Crystal; Space group; Case; Functional; Remark; Result
ScGa3Al4N8; P3m1; -; r²SCAN; -; computed VBM–CBM gap 3.11 eV
tetragonal InGeGaTe3; I4mm, no. 107; +2% biaxial strain in the (100) plane; r²SCAN; -; volume 28.9 Å3/atom
cubic CuRuRhTa; F-43m, no. 216; -; GGA-PBEsol; -; E_f -0.25 eV atom⁻¹
tetragonal Mg2Sr2SiGe; P4mm, no. 99; -; WC; -; electronic DOS in a window of about ±0.2 eV centered on the Fermi energy 0.098 states/eV per atom
Zr2S; P63/mmc; +0.75% uniaxial strain along [0001]; HSEsol; -; lowest Γ-point phonon frequency excluding acoustic modes (imaginary reported as negative) 85.87 1/cm
tetragonal Al2CuSc3; P4/mmm, no. 123; -; SevenNet-l3i5 (machine-learned potential); -; E_f -0.42 eV atom⁻¹
VNbC2; P-6m2; on the lattice of TaNbC2; MACE-MPA-0 (machine-learned potential); without LO-TO splitting; highest Γ-point phonon frequency 528 1/cm
orthorhombic Pb3GeSn2S2Se4; Amm2, no. 38; -; GGA-PBEsol; doubtful: the gap is so narrow that the bands may be inverted; orientationally averaged effective hole mass (harmonic average) 0.151 m_e
cubic AlCuNiNb; F-43m, no. 216; -; r²SCAN; -; "D_calc 7.439 g/cm³; average distance from each atom to its closest neighbor 2.599 Å; unit-cell edge length a 6.002 Å; average of the 8 shortest interatomic distances from the Ni site 2.599 Å"
tetragonal Al2SiS; I-42d, no. 122; -; GGA-PBEsol; -; "orientationally averaged effective hole mass (harmonic average) 0.582 m_e; Hill-averaged shear modulus GH 33.13 GPa; polycrystalline Young's modulus (Hill) 85.67 GPa; elastic constant C11 95.56 GPa; elastic constant C12 58.31 GPa"
Nb4As3P; C2; -; PET-OMAD-S (machine-learned potential); -; B0 161 GPa
cubic AlFeMnW; F-43m, no. 216; +2% biaxial strain in the (001) plane, other dimensions held; GGA-PBEsol; without LO-TO splitting; highest Γ-point phonon frequency 344 1/cm